Computed values

When the gas-phase ion-pair formation e⁻ + SiH2Et2 → SiH2Et⁻ + C2H5⁺ + e⁻ is calculated with ωB97M-V//ωB97X-D3(BJ) (remark: not checked against measurements), the thermodynamic energy threshold E_thr at 0 K is 10.42 eV. We ran PBE0-D3(BJ)//ωB97X-D3(BJ) on electron-impact ion-pair formation from gas-phase SiF(OH)3 giving Si(OH)3⁺ and F⁻ (remark: not checked against measurements) and found that its thermodynamic energy threshold E_thr at 0 K is 10.36 eV. We ran PBE0-D3(BJ)//ωB97X-D3(BJ) on the gas-phase dissociative ionization e⁻ + MoCl(OMe) → Mo(OMe) + Cl⁺ + 2 e⁻ (remark: not checked against measurements) and found that its thermodynamic energy threshold E_thr at 0 K is 17.25 eV. When the gas-phase dissociative ionization e⁻ + WF5(OtBu) → WF4(OtBu) + F⁺ + 2 e⁻ is calculated with B2GP-PLYP-D3(BJ)//ωB97X-D3(BJ) (remark: not checked against measurements), the thermodynamic energy threshold E_thr at 0 K is 22.50 eV.